Computed values

At the DFT (PBE) level, luzonite Al0.25Ga0.75As (P-43m) shows an E_f of -0.38 eV atom⁻¹. At the DFT (PBEsol) level, a substitutional antimony impurity at the germanium site (SbGe) (7-fold site) in orthorhombic NiPt5Ge3Si (Amm2) (1 in 9) shows an electronic density of states near the Fermi level (within about 0.4 eV) of 0.390 states/eV per atom. According to HSE06@PBE, rhombohedral ordered NaLiTe0.5Se0.5 (11-20) (R3m) (9.4 Å film) has a calculated VBM–CBM gap of 2.98 eV. At the DFT-LDA level, a (0001)-oriented surface of hexagonal indium (In) (P63/mmc) (8.1 Å film) shows a vacuum work function of 4.19 eV. When In (I4/mmm) is measured, the work function is 4.09 eV (polycrystal, photoelectric effect). According to DFT-LDA, the (100) surface of NbWMo (Fmm2) (8.0 Å film) has a vacuum work function of 3.70 eV. According to WC, rhombohedral CoMnO3 (R-3) (remark: not the ground state) has an electronic density of states near the Fermi level (within about 0.4 eV) of 0.588 states/eV per atom, a DOS spin polarization near E_F of -66.02 % and a highest spin magnetic moment among all atomic sites of 2.508 Bohr magnetons. At the PET-OMat-S (machine-learned potential) level, a neutral vacant vanadium site (Va_V) in trigonal vanadium disilicide (VSi2) (P3112) (27-atom cell, Si-rich) shows a defect formation enthalpy ΔH_f of 2.04 eV. According to PBEsol+D3(BJ), a (100)-oriented surface of monoclinic zinc metasilicate (ZnSiO3) (C2/m) (5.9 Å film) has an ionization energy of 6.87 eV.